First-principles data

formula, symmetry, case, theory, remark, "near-Fermi-level density of states (DOS, window half-width ≈ 0.4 eV) [states/eV per atom]"
NbTa2C3, No. 164, "neutral Nb vacancy defect (VNb), simulation box of 24 atoms", DFT-PBEsol, -, 0.281
WNbSSe3, No. 25, "Nb-site vanadium (next to 4 S and 2 Se), on 1 of 4 sublattice sites", optB88-vdW, "doubtful: the cells may differ in a second way, such as a distortion that only some of them made, so their differences needn't come from the stated change", 0.417
antiperovskite AlSc3C, No. 221, "Al-site Ga (GaAl), 25% Ga doping", revTPSS, -, 0.322
Mo3ReS5TeSe2, Pm, -, DFT-r2SCAN, -, 0.257
Nb3As, Pm-3n, "Ge substituting for As, 25% Ge", DFT-r2SCAN, -, 0.799
ordered Hf0.5Ti0.5Si2, No. 22, "Hf-site Zr (ZrHf), on 1 of 6 sublattice sites", DFT-r2SCAN, -, 0.314
TaTi3Se8, P-3m1, -, optB88-vdW, -, 0.369
C40 NbSi2, -, "Si-site As (AsSi), 16.7% As doping", rSCAN, -, 0.283
Au, No. 63, "Ag on a lattice site (AgAu), +0.8% equibiaxial strain parallel to (11-20), Ag doping level 12.5%", WC+SOC, doubtful, 0.314
Pt4S3Se5, P3m1, -, DFT (LDA), doubtful, 0.234
Bi3GaBr3, Pm-3m, -, DFT-r2SCAN, -, 0.484
WMoP2I2, Pmc21, -, DFT-r2SCAN, -, 0.545
Mo2WNbS8, No. 25, "S-site Se (SeS) (site 4 of 4), on 1 of 16 sublattice sites", PBE+D3(BJ), -, 0.234
In2PSb, R3m, "Se substituting for Sb, 1 in 7", DFT-PBEsol, -, 0.151
MoNb3CN2, No. 107, -, DFT (LDA), -, 0.534
AlNi, No. 166, "neutral Al vacancy defect (VAl), simulation box of 32 atoms", DFT-PBE, -, 0.564
ordered Sn0.5Ge0.25Si0.25, No. 156, "Sn-site Bi (BiSn) (next to 4 Sn), 25% Bi doping", DFT-r2SCAN, -, 0.335
rock-salt InN, Fm-3m, "O substituting for N, 6.25% O", DFT-PBE, -, 0.055
AlGaNP, No. 160, -, DFT-PBEsol, -, 0.174
C15 V2Hf, No. 227, "Hf-site Mn (Mn_{Hf}), on 1 of 8 sublattice sites", DFT (LDA), -, 1.766
CSi5, No. 156, -, DFT-PBE, -, 0.105
ordered Sn0.5Ge0.5, No. 156, "Ge-site Bi (BiGe) (next to 4 Ge), on 1 of 12 sublattice sites", DFT-PBE, -, 0.190
ordered Hf0.5Ti0.5Te2, -, nanosheet, DFT-PBE, -, 0.377
Be3Cu, C2/m, -, revPBE, -, 0.158
PdNiSi, P31m, -, DFT-PBEsol, -, 0.259
ordered TiSi0.75Ge0.25, No. 10, "Ti-site Ta (TaTi) (site 1 of 2), 25% Ta doping", PBE+SOC, -, 0.584
filled skutterudite Fe4LaP12, -, "neutral P vacancy defect (VP), simulation box of 34 atoms", DFT-r2SCAN, -, 0.176
TaSi3C4, P3m1, "neutral C interstitial, 32-atom cell", DFT-PBEsol, -, 0.197
Re2Na2AsP, No. 99, at a (001) biaxial strain of +3%, SCAN, -, 0.515
InAuSe2, No. 160, "neutral Au vacancy defect (VAu), simulation box of 28 atoms", revTPSS, "doubtful: the average over energy may be far from the value at the Fermi level itself, and can even change the other way", 0.202
ordered PtS1.5Te0.5, No. 156, -, vdW-DF-C09, -, 0.257
WSnS2TeSe, No. 156, -, DFT-PBEsol, -, 0.249